First-principles data

crystal & symmetry & system & method & remark & result & experiment \\
\hline
CdAl7In6Mg2Sr4 & #38 & middle impurity pair & OFR2 & doubtful: it includes the strain energy of another functional's geometry & binding energy Eb of the defect pair (negative for attraction) 0.089 eV & - \\
Cu8AgPt3 & #47 & Cu-site Cd (Cd_Cu) (site 4 of 5), 1 of 32 replaced & r2SCAN+SOC & doubtful: it includes the strain energy of another functional's geometry & ΔE_sub -0.01 eV & - \\
Zn4BeS3Te2 & #160 & (11-20) surface, film 3.9 angstroms in thickness & DFT (LDA) & - & theoretical electronic band gap 2.72 eV & - \\
Zn2Ag6Au & - & (110)-oriented film, slab thickness of about 11 Å, indexed in the ordered cell, Ag atoms nearest the surface replaced with Pd & DFT (LDA) & doubtful: the cells may differ in a second way, such as a distortion that only some of them made, so their differences needn't come from the stated change & vacuum work function 5.02 eV & - \\
α-cristobalite silica & - & (001) surface, film 8.8 angstroms in thickness & SCAN & doubtful: it includes the strain energy of another functional's geometry & specific surface energy 2.18 J/m² & SiO2 (amorphous, fused silica): mean surface energy = 0.3 J/m² (approximate, solid-vapour) \\
Nb3N2 & #167 & (0001) surface, film 10.3 angstroms in thickness & DFT (r2SCAN) & - & vacuum work function 4.77 eV & - \\
Ni4PdV & #216 & - & vdW-DF3-opt2 & - & near-Fermi-level density of states (DOS, window half-width ≈ 0.4 eV) 1.036 states/eV per atom & - \\
TiZrHfS3Se3 & #8 & - & HSE06+D3 & - & average bond length from Zr to its 6 closest atoms 2.607 angstrom; average bond length from Ti to its 6 closest atoms 2.501 angstrom & - \\